DFT results

1. Ca2MgPd2 (space group Immm), (010) surface, 11.7 Å film: DFT-HSE06 calculated E<sub>gap</sub> 0.00 eV
2. ScHf4Rh5 (space group P4/mmm), (101) surface, 12.6 Å film: r2SCAN+D3(BJ) (remark: doubtful: it includes the strain energy of another functional's geometry) surface energy γ 2.62 J/m^2
3. tetragonal SrNi<sub>2</sub>Sb<sub>2</sub> (space group P4/nmm), (1 0 0) surface plane, thickness t = 6.7 Å: DFT-r2SCAN surface energy γ 0.78 J/m^2
4. orthorhombic Nb<sub>13</sub>Pd<sub>3</sub> (space group Amm2), Mo at the Nb position (site 5 of 7), on 1 of 26 sublattice sites: DFT-PBEsol energy of substitution 0.18 eV
5. rhombohedral Ti<sub>3</sub>W<sub>3</sub>Al<sub>2</sub> (space group R32): SevenNet-l3i5 (machine-learned potential) ΔH<sub>f</sub> -0.29 eV atom⁻¹
6. Hf2Ti3Rh (space group R-3m), neutral Hf vacancy, 24-atom cell, from the pure elements: DFT-r2SCAN formation energy E<sub>f</sub> 3.87 eV
7. tetragonal La<sub>2</sub>RuAgC (space group P4/mmm), neutral native La interstitial, 30-atom cell, chemical potentials of the pure elements: DFT-HSE06 (remark: doubtful: it includes the strain energy of another functional's geometry) formation energy E<sub>f</sub> 4.60 eV
8. trigonal In<sub>4</sub>P<sub>2</sub>AsSb (space group P3m1), (11-20) surface plane, thickness t = 8.6 Å: vdW-DF2 calculated E<sub>gap</sub> 0.88 eV
9. rhombohedral CuAg<sub>2</sub>Sn<sub>3</sub>Sb<sub>3</sub> (space group R3): HISS DOS near E<sub>F</sub> (about ±0.4 eV) 0.363 states/eV per atom
10. orthorhombic Nb<sub>3</sub>N (space group Pnma), (1 0 0) surface plane, thickness t = 8.2 Å: DFT-r2SCAN DOS near E<sub>F</sub> (about ±0.2 eV) 0.564 states/eV per atom
11. monoclinic Li<sub>2</sub>CaBr<sub>4</sub> (space group C2/m), (1 1 0) surface plane, thickness t = 8.1 Å: DFT-HSE06 valence band maximum below the vacuum level 7.82 eV
12. GaAlN2 (space group Pca21), (100) surface, 13.6 Å film: TPSS valence band maximum below the vacuum level 5.58 eV
13. tetragonal Ti<sub>3</sub>IrO (space group I4/mcm), Fe at the Ir position, on 1 of 8 sublattice sites: DFT-r2SCAN length of lattice vector a 5.667 angstrom, lattice parameter c 8.318 angstrom, ⟨d<sub>NN</sub>⟩ (dopant site, 8-fold coordination) 2.622 angstrom, volume change per atom -0.593 %
14. monoclinic Ta<sub>2</sub>Te<sub>3</sub> (space group C2/m): HSE06+D3(BJ) calculated E<sub>gap</sub> 0.00 eV
15. monoclinic Sr<sub>2</sub>CaPt<sub>6</sub>PdB<sub>2</sub> (space group C2/m), Al at the Pt position, on 1 of 18 sublattice sites: PET-MAD-S 1.6 (machine-learned potential) energy of substitution 0.49 eV
16. rhombohedral yttrium(II) oxide (space group R-3m): DFT-HSE06 (remark: doubtful: it includes the strain energy of another functional's geometry) ΔH<sub>f</sub> -3.03 eV atom⁻¹
17. MgCd5STe5 (space group P3m1), neutral Te vacancy (site 4 of 5), 36-atom cell, from the pure elements: DFT-PBEsol formation energy E<sub>f</sub> 2.55 eV
18. tetragonal Sr<sub>3</sub>BiS<sub>4</sub> (space group I4/mmm), (1 0 0) surface plane, thickness t = 15.0 Å: DFT-PBEsol surface energy γ 0.37 J/m^2
19. orthorhombic silver antimony disulfide (space group Pnma), (1 0 0) surface plane, thickness t = 9.3 Å: optPBE-vdW (remark: doubtful: it includes the strain energy of another functional's geometry) surface energy γ 0.42 J/m^2
20. tetragonal Ti<sub>3</sub>MoGa<sub>2</sub> (space group P4/mmm), (1 1 0) surface plane, thickness t = 9.0 Å: DFT-HSE06 work function Φ 4.60 eV
21. Zr2WGe2 (space group P4/mbm), Ta substituting for Zr, 1 in 12: r2SCAN+SOC (remark: doubtful: it includes the strain energy of another functional's geometry) energy of substitution 1.30 eV
22. monoclinic Na<sub>2</sub>H<sub>2</sub>Cl<sub>3</sub>F (space group Pm): DFT (LDA) (remark: doubtful: it includes the strain energy of another functional's geometry) NaHF<sub>2</sub>–NaHCl<sub>2</sub> mixing energy (Pnnm endmembers as reference) 49.82 meV per atom
23. monoclinic CsLiTeBr<sub>2</sub>Cl<sub>4</sub> (space group C2): DFT-PBEsol mean bond length at the Cl site for 2-fold coordination 2.533 angstrom, mean bond length at the Br site for 2-fold coordination 2.746 angstrom
24. hexagonal Ti<sub>4</sub>InC<sub>2</sub>P (space group P-6m2): TASK DOS near E<sub>F</sub> (about ±0.2 eV) 0.444 states/eV per atom